Calculations on a surface Hf atom (bonded to 5 F and 4 O; 2.1 Å below the surface's top heavy atom; one of 3 alike) of fluorinated monoclinic HfO2(-111) surface (18.3 F/nm²) with HSE06 ΔSCF on r²SCAN+rVV10 geometries (remark: its lab check passed, but had no case like this; the surface is metastable, as it has a lower form; its calibration, in a metal, may not carry over; less sure for a transition metal in a compound) yield a Hf 4f7/2 XPS binding energy on the vacuum scale with single-line experimental calibration of 25.30 eV.